DFT results

When an O atom (bonded to 3 In and 1 Ga; 2.76 Å from the defect) at interstitial H (charge -1; as a hydroxyl; nearest metals Zn at 2.4 Å, In at 2.6 Å, In at 3.0 Å, Ga at 3.2 Å and Ga at 3.2 Å) in low-density amorphous structure of InGaZnO₄ at 5.24 grams per cubic centimetre is calculated with r2SCAN (remark: not checked against measurements; a learned potential made the glass; metals trap two of the electrons, and in HSE06 such forms are almost never as stable as charge +1; includes a lasting rearrangement of the glass; without the cell's charged background, about 0.2 eV higher per unit of positive charge; with the core hole its sign may differ), the O 1s BE shift (initial state only) vs. mean O BE of the defect-free film is 0.18 eV and the initial-state O 1s core-level shift (CLS) from the same atom's binding energy in the pristine structure is -0.02 eV.
When Heusler GaNi₂Sc is calculated with r2SCAN + SOC (remark: not checked against measurements), the AFS (sum of spin-up and spin-down) is 34.9 Å⁻², the Fermi velocity averaged over the Fermi surface is 5.14 ×10⁵ m/s and the DOS at EF is 0.577 states/(eV atom).
When the band of the rock of CH3 bonded to C (mixed with the skeletal bend at N bonded to two C and Hf; skeletal bend at Hf bonded to three N and O; the 3rd highest in wavenumber of 3 such; one mode per cell) at the reacting site after the step O-H* + Hf(NEtMe)4 → O-Hf(NEtMe)3* + HNEtMe on Si(100)-(2×1):H,OH (one of each per dimer, OH at the same end of every dimer in a row) (1.2 nm² cell) is calculated with PBEsol (remark: not checked against measurements; the product may have lower forms; rough, from few k-points), the in-plane IR intensity per cell (x + y) is 25 km/mol.
We ran rev-vdW-DF2 on r2SCAN+rVV10 geometries on the reaction Si-H + HF → Si-F + H2 of one molecule with one Si-H bond in a-SiN:H with 20 at.% H (Si₄₄N₆₂H₂₆ model) (at one 1.49 Å bond picked for a low product, with the attacked Si bonded to 1 H and 3 N, and the leaving H to 1 Si) (remark: the same calculation in r2SCAN+rVV10 missed its lab check on reaction energies; the glass is a bond-switching model) and found that its net reaction energy (zero at infinitely separated molecule and glass, byproduct evolved as free gas, exothermic negative) is -1.56 eV.
We ran r2SCAN-D4/SMD//B3LYP-D4 with no outer waters on the aqueous conversion of [Hf(OH)4(H2O)2] (distorted octahedral, singlet) to [Hf(OH)4(H2O)] (trigonal bipyramidal, singlet) (balanced by liquid water) (remark: not checked against measurements) and found that its standard Gibbs energy change (ΔG°, 25 °C) is 11.2 kJ/mol.
When Ir(111) under 1.5% of biaxial compression is calculated with r2SCAN+rVV10, the vacuum work function is 5.6 eV.
We ran HSE06 on r2SCAN geometries on an O atom (bonded to 5 Zn at 2.04 to 2.13 Å) in amorphous In-Zn oxide (In:Zn = 1:5) (defect-free, quenched sample 1) (remark: such values missed their lab check; a learned potential made the glass) and found that its electric quadrupole coupling constant C_Q of the O-17 nucleus is 1.38 MHz.
When the gas-phase insertion GeH4 + SiH2 → GeH3SiH3 is calculated with PW6B95-D3(BJ)//ωB97X-D3(BJ), the ΔH of reaction at 298 K is -245.9 kJ/mol.
We ran CCSD(T)//PBE0-D3(BJ) on the gas-phase reaction Pt(MeCp)Me3 + SiH4 → Pt(MeCp)HMe2 + SiH3Me (remark: not checked against measurements; oxidative addition wasn't searched) and found that its ΔH‡ (298 K), one step, relative to separated reactants is 173.2 kJ/mol.
When Mo(CO)6 adsorbed on a full inhibitor layer of 1-octanethiol (bound by OctSH + OH* → C8H17S* + H2O; 4.5 per nm²) on a-Al₂O₃ with a surface OH coverage of 7.2 per nm² (1.11 nm² cell, gas at 10 Pa) is calculated with transition-state theory on rev-vdW-DF2//r2SCAN+rVV10 (remark: not checked against measurements; one patch of a glass that a learned potential made; the slab has a lower form; with estimated vibrations), the lg θeq for molecular adsorption at 250 °C, with no reactions considered is -9.9.
When the transition state of the gas-phase reaction C6H5NH2 + Si(OCH3)(OSiH3)3 → CH3OH + Si(OSiH3)3(NHC6H5) (singlet path; second reactant: a molecular model of a methoxy group; surface modeled: silica) is calculated with ωB97X-D3(BJ), the magnitude of ν_imag is 164 cm-1 and the total Hirshfeld charge of the reactant 1 fragment is 0.47 e.
We ran PBEsol on HSE06 geometries on the model's 19 Al atoms bonded to four O in the amorphous Al2O3 in a stack of Al₂O₃/4H-SiC(0001) (remark: atoms' shifts narrowly missed their lab check; one small model of the interface; the frozen core made Al's shifts 12% off in test molecules) and found that its average initial-state Al 2p core-level shift relative to the mean binding energy inside the amorphous Al₂O₃ is 0.12 eV, its minimum initial-state Al 2p core-level shift relative to the mean line inside the amorphous Al₂O₃ is -0.77 eV and its highest initial-state Al 2p binding energy shift with respect to the average inside the a-Al₂O₃ is 1.24 eV.
When the breaking of the Si-Ge bond in a cluster model of SiGe, SiH(GeH₃)(SiH₃)-GeH₃, on reaction with OH⁻ in the aqueous phase (3 further explicit waters, etchant at 1 mol/L, direct path with no adduct) is calculated with LC-ωPBE-D3(BJ)/SMD//B3LYP-D4 (remark: this method missed its lab check; ωB97M-V's barriers for Ge and SiGe are far above those from measured etch rates), the ΔG‡ at 25 °C (maximum rise in G from the reactants or any prior minimum) is 74.5 kJ/mol and the log10(k_Eyring/s⁻¹) per bond at 25 °C with 1 mol/L etchant is -0.3.
We ran transition-state theory on rev-vdW-DF2//r2SCAN+rVV10 on the reaction MoCp2H2 → MoH(C5H5)2* + H* (MoCp2H2 = bis(cyclopentadienyl)dihydridomolybdenum) at a full inhibitor layer of bis(dimethylamino)dimethylsilane (bound by SiMe2(NMe2)2 → SiC6H17N2* + ½ H2; 2.0 per nm²) on clean (110) facet of Mo (1.54 nm² cell, gas at 10 Pa) (remark: not checked against measurements; from a constrained structure, not a true saddle; other bonds change too; the inhibitors move aside, over an unknown barrier; the top may be a constrained point on the way into the layer; with estimated vibrations) and found that its log10 of the net rate per site in s⁻¹ at 150 °C, ignoring competing reactions is -14.3, its log10 of the net rate per site in s⁻¹ at 250 °C, ignoring competing reactions is -11.8 and its log10 of the net rate per site in s⁻¹ at 350 °C, ignoring competing reactions is -10.0.
When an As dangling bond (backed by three Ga) near the interface of HfO2 on GaAs(110) (1.2 Å into the GaAs from interface 2, the lower (110) face of GaAs against HfO2, total charge +1, reaction: As-H + H in a bond of the channel → bare As + H2) is calculated with HSE06 (remark: one path at one site in one model; the bonds that change differ from those named; the end was held apart, and is no minimum; the H2 is bound to the site; a doubtful saddle; no saddle lies above both ends; the products have a lower arrangement; a lower spin state wasn't relaxed; not checked against measurements), the reverse reaction barrier is 0.00 eV.
When a Ga atom (with a share of the trapped electrons; neighbours O at 1.86, 1.89 and 1.90 Å; nearest metal In at 2.59 Å; 1.49 Å from the defect) at an O vacancy (charge 0; the missing O was bonded to 2 In and 1 Ga; nearest metals Ga at 1.5 Å, In at 1.8 Å, Zn at 3.2 Å, In at 3.3 Å and Zn at 3.4 Å) in a-In–Ga–Zn–O with cation ratio In:Ga:Zn = 5:1:6 is calculated with r2SCAN (remark: a learned potential made the glass; includes a lasting rearrangement of the glass), the increase in s-electron count within the atomic sphere relative to the same atom without the defect is 0.06.